TiWTaC₃ (No. 107) / TPSS / density of states within about 0.4 eV of the Fermi level 0.326 states/eV per atom